First-principles data

## Cu3VSe4(110) [P-43m] grown on ZnS(110) [F-43m]
r2SCAN+rVV10 results
ideal work of separation: 0.790 J m⁻²
minimum distance across the interface d_min: 2.19 Å
potential step due to the interface dipole: -0.259 eV